First-principles data

1. cubic Sc2O3 (Ia-3), (F(O) + N(O)) complex, charge state 0, C1 symmetry: HSE06 at r²SCAN's lattice interatomic distance d_N–Sc from the defect N, averaged over 4 adjacent Sc atoms 2.072 Å, interatomic distance d_F–Sc from the defect F, averaged over 2 adjacent Sc atoms 2.172 Å